Calculated properties

amorphous SiO$_2$ with 4.1 OH/nm², band of the symmetric N-C stretch of CH3 bonded to N (one mode per cell) at the reacting site after the step O-H* + O-Hf(C5H5)(NMe2)2* → (O)2Hf(C5H5)(NMe2)* + HNMe2 (earlier: HfCp(NMe2)3 binds at O-H and loses NMe2 as HNMe2), 1.5 nm² cell by rev-vdW-DF2 (remark: not checked against measurements; one small patch, and a learned potential made the glass; the product may have lower forms) → infrared intensity (per cell, field normal to the surface) 31 km/mol